{"compound": "CuInSn2O6", "space_group": "R3", "system": "+2% uniaxial strain along [11-20], other dimensions held", "method": "vdW-DF-cx", "strain energy [meV atom⁻¹]": 3.990, "σ (uniaxial, tension positive) [GPa]": 4.909}
{"compound": "hexagonal Mg7P3", "space_group": "P63mc", "method": "hybrid DFT (HSE06)", "calculated Eg [eV]": 0.00}
{"compound": "hexagonal WTa3Te8", "space_group": "P-6m2", "method": "r2SCAN+rVV10", "density of states within about 0.4 eV of the Fermi energy [states/eV per atom]": 0.535}
{"compound": "tetragonal VNi", "space_group": "P4/mmm", "method": "PET-OMat-S (machine-learned potential)", "bulk modulus K [GPa]": 193}
{"compound": "monoclinic ZnBr3", "space_group": "C2", "method": "DFT-PBEsol", "remark": "doubtful", "conduction-band effective mass [m_e]": 1.39}
{"compound": "trigonal CoCu2", "space_group": "P-3m1", "system": "(0001) plane strained biaxially by +3%, remaining dimensions unchanged", "method": "DFT-PBEsol", "orbital moment m_orb of the most strongly magnetic element [μB]": 0.080, "strain energy [meV atom⁻¹]": 24.98, "⟨σ∥⟩ (tension positive) [GPa]": 11.40}
{"compound": "Be2ZnCd5S8", "space_group": "C2", "method": "MACE-MPA-0 (machine-learned potential)", "remark": "without LO-TO splitting", "highest Γ-point phonon frequency [cm-1]": 474}
{"compound": "monoclinic C6H2F4O2", "space_group": "P21/c", "system": "(010)-plane biaxial strain: +1%", "method": "rVV10", "frequency of the lowest Γ-point optical mode (negative values denote imaginary frequencies) [cm-1]": 47.21}
{"compound": "orthorhombic ordered Mg0.25Hg0.75Se", "space_group": "Pmm2", "method": "DFT (r2SCAN)", "total-energy difference E − E(ordered I-42m) [meV atom⁻¹]": -1.783}
{"compound": "Pd2Ni3In2", "space_group": "C2/m", "method": "DFT (r2SCAN)", "shortest In nearest-neighbour distance [Å]": 2.681, "longest In–neighbour distance in the first coordination sphere [Å]": 2.886}
{"compound": "NiAs-type baria", "system": "pressurized to 16 GPa", "method": "hybrid DFT (HSE06)", "unit cell dimension a [Å]": 3.577, "lattice parameter c [Å]": 6.312, "density ρ [g/cc]": 7.281, "mean nearest-neighbor separation [Å]": 2.599, "shortest Ba nearest-neighbour distance [Å]": 2.599, "longest Ba–neighbour distance in the first coordination sphere [Å]": 2.599, "lab value": "BaO (Fm-3m) at ambient pressure: density = 5.992 g/cm³"}
{"compound": "cubic Cu4Sb6N12O", "space_group": "I-43m", "method": "MACE-MPA-0 (machine-learned potential)", "average volume per atom [A^3/atom]": 15.9}